With r²SCAN-D4/SMD//B3LYP-D4, we obtain for the aqueous cleavage of the Si-N bond of Si(NH2)3-NHSiF3 (a cluster model of silicon nitride) by H3PO4 (3 further explicit waters, etchant at 1 mol/L, associative path) (remark: this method missed its lab check) a relative Gibbs energy of intermediate 3 (adduct, 25 °C, separated reactants = 0) of -19.9 kJ/mol, a ΔG(TS4) vs. separated reactants (Si–N cleavage, 25 °C) of -14.6 kJ/mol and a G_rel of the product complex (25 °C, reference: infinitely separated reactants) of -63.5 kJ/mol.

With transition-state theory on rev-vdW-DF2//r²SCAN+rVV10, we obtain for the reaction [C5H7O2]* + Ru(EtCp)(dmpd) → dmpd* + [C5H7O2]Ru(EtCp)* (Ru(EtCp)(dmpd) = (2,4-dimethylpentadienyl)(ethylcyclopentadienyl)ruthenium) at a full inhibitor layer of acetylacetone (enol) (bound by Hacac → C5H7O2* + ½ H2; 3.4 per nm²) on bare TiN(100) slab (1.78 nm² surface unit cell, gas-phase pressure of 10 Pa) (remark: not checked against measurements; from a constrained structure, not a true saddle; its electronic state is in doubt; the final products' energy is unknown; with estimated vibrations) a log10 of the net turnover frequency in s⁻¹ at 150 °C, neglecting competing reactions of -76.3, a log10 of the net turnover frequency in s⁻¹ at 250 °C, neglecting competing reactions of -62.0 and a log10 of the net turnover frequency in s⁻¹ at 350 °C, neglecting competing reactions of -52.3.

Calculations on gaseous ZrCl2(OH) (name: dichloro(hydroxo)zirconium) with ωB97M-V//ωB97X-D3(BJ) (remark: not checked against measurements) yield an ionisation energy (vertical) of 7.60 eV, an adiabatic IE of 7.40 eV, a vertical first electron affinity of 0.87 eV, an adiabatic EA of 1.00 eV and a VDE of the anion of 1.25 eV.

With ωB97M-V//ωB97X-D3(BJ), we obtain for the vapor-phase conversion of Ga(CH3)3 and OH into Ga(CH2)(CH3)2 and H2O by an abstraction mechanism a molar reaction enthalpy Δ_rH at T = 298 K of -74.5 kJ/mol, a ΔG of reaction at 100 °C and 1 bar of -79.4 kJ/mol, a ΔG of reaction at 200 °C and 1 bar of -81.2 kJ/mol, a ΔG of reaction at 300 °C and 1 bar of -83.1 kJ/mol and a ΔG of reaction at 400 °C and 1 bar of -85.1 kJ/mol.

With CCSD(T)//ωB97X-D3(BJ), we obtain for CH2⁻ production from C2H4 by gas-phase dissociative attachment (neutral fragment CH2) (parent molecule: ethylene) (remark: not checked against measurements) a thermochemical reaction threshold ΔE(0 K) of 6.77 eV.

With r²SCAN+rVV10, we obtain for one Bi atom on freestanding single-layer graphene hosting a DV(555-777) defect (remark: not checked against measurements; assumes that the spin changes freely) an energy barrier for passing through the monolayer from the landing site of 8.59 eV.

Calculations on Be-doped wurtzite ZnO with Be on 8.33% of cation sites (no applied stress, one quasirandom Zn44Be4O48 supercell, lowest-energy route found for polarity inversion of 48 f.u., path unconstrained) with HSE06 on r²SCAN+rVV10 geometries yield a theoretical band gap E_g (at the transition state) of 2.81 eV.

Calculations on the reaction [C5H7O2]* + Mo(CO)6 → [C5H7O2]Mo(CO)5* + CO at a full inhibitor layer of acetylacetone (enol) (bound by Hacac + OH* → C5H7O2* + H2O; 3.6 per nm²) on OH-terminated amorphous Al2O3 (7.2 OH nm⁻²) (1.11 nm² surface unit cell, gas-phase pressure of 10 Pa) with transition-state theory on optB88-vdW//r²SCAN+rVV10 (remark: not checked against measurements; one patch of a glass that a learned potential made; the slab has a lower form; with estimated vibrations) yield an activation energy of the reaction from the adsorbed state, from the local Arrhenius slope at 250 °C of 1.16 eV, a common logarithm of the forward reaction rate coefficient (per second, from the adsorbed state) at 250 °C of 1.7, a common logarithm of the rate coefficient for the reverse process (per second) at 250 °C of 9.9 and a log10 of the reactive sticking probability at 250 °C of -9.4.

Calculations on RuO4 adsorbed on a full inhibitor layer of butanoic acid (bound by nPrCOOH + NH2* → C4H7O2* + NH3; 4.3 per nm²) on amorphous Si3N4 with 4.3×10¹⁴ cm⁻² NH2 and 4.3×10¹⁴ cm⁻² NH (1.16 nm² surface unit cell, gas-phase pressure of 10 Pa) with transition-state theory on r²SCAN+rVV10 (remark: not checked against measurements; one patch of a glass that a learned potential made; the slab has a lower form; with estimated vibrations) yield a log₁₀ of the equilibrium fractional surface coverage of the undissociated molecule at 250 °C, reactions excluded of -6.5.

Calculations on the etch reaction LiF(s) + 2 PMe3(g) → LiF(PMe3)2(g) of bulk LiF (Fm-3m) with ωB97M-V//r²SCAN+rVV10 (remark: only r2SCAN+rVV10 has a lab check's verdict) yield an overall reaction energy, normalized per atom removed of 1.61 eV.

Calculations on an extra lanthanum atom in amorphous hydrogenated silicon carbide (a-SiC:H) with H content of 42% (+1 charge state, Fermi level at the middle of the gap, averaged over supercells using the most stable site in each) with PBEsol on r²SCAN geometries (remark: not checked against measurements; the glass is a bond-switching model) yield a dissolution energy relative to bulk La of 0.50 eV and a solution energy relative to an isolated La atom of -4.25 eV.

Calculations on interstitial F in InGaZnO4 (P2/m) (Ga and Zn ordered in rows, charge 0, spin 1/2, about Cs symmetry, nucleus: Zn with 4 O at 1.96 to 1.99 Å, 3.53 Å from the atom with the most spin, mean of 2 alike) with r²SCAN on HSE06 geometries (remark: the sign means little, as η is near 1) yield a zinc-67 nuclear quadrupole coupling constant (NQCC) of 7.13 MHz.